Computed values

formula & symmetry & case & theory & DOS near EF (about ±0.4 eV) [states/eV per atom] \\
\hline
RhRu5 & R32, no. 155 & V_Rh[0] defect, simulation box of 24 atoms & HSE06 & 0.746 \\